Computed values

Within LDA, Pt4ZrSe10 [No. 164] is found to have a density of states N(E) averaged over approximately E_F ± 0.4 eV of 0.239 states/eV per atom.
IrNi7Si8 [No. 8] (at 4 gigapascals) was studied in PW91, where its density of states N(E) averaged over approximately E_F ± 0.4 eV equals 0.278 states/eV per atom.
MnCo6 [Cmcm] was studied in GGA-PBEsol (remark: doubtful), where its density of states N(E) averaged over approximately E_F ± 0.4 eV equals 1.407 states/eV per atom, its near-E_F spin polarization equals -24.37 % and its largest atomic spin magnetic moment equals 1.300 Bohr magnetons.
Within GGA-PBE, h-LuFeO3 [No. 185] (-0.8% [0001] uniaxial strain) (remark: doubtful) is found to have a density of states N(E) averaged over approximately E_F ± 0.4 eV of 0.518 states/eV per atom and a near-E_F spin polarization of -9.88 %.